[DFT-PBEsol] ZrNbGe2Sb2 (P4mm), -1% biaxial strain in the (001) plane: lowest optical phonon at the zone centre (negative if imaginary) = 107.5 cm⁻¹
[DFT-PBEsol] La3Tl3S3TeSe2 (Cm, monoclinic): hole mass (harmonic mean over directions) = 0.389 m_e, shear modulus (Hill average) = 18.87 GPa, Young's modulus (Hill average) = 48.58 GPa, highest zone-centre vibration of the computed cell = 223.5 cm⁻¹, energy of mixing from LaTlSSe and LaTlSTe in the R3m structure = 3.420 meV/atom, Poisson's ratio (Hill average) = 0.287